Calculated properties

CaPbP2O8 (space group C2/c), on the lattice of CaGeP2O8 | DFT (r2SCAN) | onset energy of strong light absorption (abs. coeff. 10/μm) 3.630 eV | R at 589 nm 9.959 % | refractive index at a wavelength of 589 nm 1.922 | extinction coefficient k at 589 nm 0.000 | refractive index at a wavelength of 193 nm 1.744 | extinction coefficient k at 193 nm 0.303